Calculated properties

free-standing 2H-WS₂ ML with Hf at one W site and an H atom adsorbed beside it by DFT-HSE06 (remark: the same atoms are lower as another defect; such sites, shapes and spins missed their lab check) → distance from the Hf atom to its nearest neighbour, S (charge 0) 2.48 Å, Bader charge of the Hf atom (charge 0) 1.96 e, distance from the H atom to its nearest neighbour, S (charge 0) 1.35 Å, height of the H atom above the sheet's outer atomic plane (charge 0) 1.25 Å, Bader charge of the H atom (charge 0) 0.08 e, net spin moment (charge -1) 0.0 μB